crystal & space group & system & method & lowest zone-centre optic mode frequency (negative when imaginary) [cm^-1] \\
\hline
Co4Cu5 & I4/mmm & - & MACE-MPA-0 (machine-learned potential) & 128.8 \\
triclinic As₂OSeS & P1 & (010) in-plane biaxial strain of -0.8% & r2SCAN+D3(BJ) & 47.40 \\